Calculated properties

- one ruthenium atom adsorbed on the (0001) surface of ruthenium already carrying 3.9 carbon atoms per square nanometer, lateral cell area: 1.02 nm²: optB88-vdW//rev-vdW-DF2 (remark: the same calculation in rev-vdW-DF2 missed its lab check on clean surfaces; the search may have missed a lower arrangement of the layer) E_f vs. bulk Ru 1.43 eV, adsorption energy difference from the bare surface (positive if weaker) 0.17 eV
- H adatom on Mo(321) precovered with 7.8 H atoms per nm², lateral cell area: 1.67 nm²: RPBE//rev-vdW-DF2 (remark: the same calculation in rev-vdW-DF2 missed its lab check on clean surfaces) ΔEf (vs. H₂(g)) -0.54 eV
- SiH₂N(CH₃)₂ adspecies on the Si termination of NbSi₂(101̄2): optB88-vdW//rev-vdW-DF2 (remark: the same calculation in rev-vdW-DF2 missed its lab check) E_form using CH₄, NH₃, SiH₄ and H₂ gases as references -0.07 eV
- N_O in low-density a-InGaZnO₄ (4.75 g/cm³), O site originally coordinated by Ga (1.81 Å) and two In (2.05, 2.21 Å), EF at the CBM, referenced to ½N₂ and ½O₂: HSE06 (relaxed in HSE06) (remark: a learned potential made the glass; not checked against measurements, and a related check on crystals missed; one site in one model; may include the glass's own relaxation) E_form, charge state +1 6.13 eV, E_form, charge state 0 4.50 eV, E_form, charge state -1 3.58 eV
- adsorbed cyclo-C(O)CCHCHCHCCH₂CH₂ on the (211) surface of rhodium: RPBE//rev-vdW-DF2 (remark: the same calculation in rev-vdW-DF2 missed its lab check) ΔEf (vs. H₂O(g), CH₄(g), H₂(g)) 10.60 eV
- fluorine substituting for oxygen in amorphous indium zinc oxide with In:Zn = 5:1, for EF at the conduction band minimum and ½F₂ and ½O₂ reservoirs, at the oxygen site formerly bound to indium at 2.09, 2.10 and 2.16 Å: DD-PBE0 (remark: a learned potential made the glass; not checked against measurements; one site in one model; may include the glass's own relaxation) E_form, charge state +1 -1.08 eV
- CH₃O adsorbed on the Ir(111) surface precovered with 13.6 × 10^14 F atoms/cm², lateral cell area: 1.03 nm²: rev-vdW-DF2 (remark: this method missed its lab check on clean surfaces) ΔEf (vs. CH₄(g), H₂O(g), H₂(g)) 0.79 eV, adsorption energy difference from the bare surface (positive if weaker) -0.34 eV
- Co(CH₃NC(CH₃)NCH₂)(ads) on CoSi(100) terminated by a mixed Co/Si layer: optB88-vdW//rev-vdW-DF2 (remark: the same calculation in rev-vdW-DF2 missed its lab check) formation energy (reference phases: Co(s), CH₄(g), NH₃(g), H₂(g)) 3.81 eV
- SiClI₂ adsorbed on C54-TiSi₂(111) with Si termination: RPBE//rev-vdW-DF2 (remark: the same calculation in rev-vdW-DF2 missed its lab check) E_form using HCl, SiH₄, HI and H₂ gases as references -2.09 eV
- Ti(HN(CH3)2)(N(CH3)2)CpN adsorbed on N/Ti-terminated TiN(100): rev-vdW-DF2 (remark: this method missed its lab check; some starts fell apart, so it may be short-lived) formation energy (reference phases: Ti(s), CH₄(g), NH₃(g), H₂(g)) 6.56 eV
- Mo(N(CH3)2)2 adsorbed on Si-terminated tetragonal MoSi2(112): optB88-vdW//rev-vdW-DF2 (remark: the same calculation in rev-vdW-DF2 missed its lab check) formation energy (reference phases: Mo(s), CH₄(g), NH₃(g), H₂(g)) 1.25 eV
- O interstitial near the SiO₂/Si₃N₄ interface, 5.5 Å into the amorphous SiO2 from interface 1, bonded to 2 Si at charge 0, bonded to 2 Si at charge -2, Fermi level at the VBM of amorphous Si3N4, against O2 molecules: HISS (remark: one site in one model; the defect moves or rebonds away from this site; not checked against measurements) E_form(q = 0) 1.03 eV
- substitutional fluorine impurity (F_O) in amorphous In-Ga-Zn-O of composition In:Ga:Zn = 5:1:3, at an O site originally bonded to In at 2.07 Å, Zn at 2.15 Å, In at 2.23 Å, In at 2.34 Å, Fermi level at the conduction band minimum, against ½F2 and ½O2: DD-PBE0 (remark: a learned potential made the glass; not checked against measurements; one site in one model; may include the glass's own relaxation) E_form, charge state +1 -1.47 eV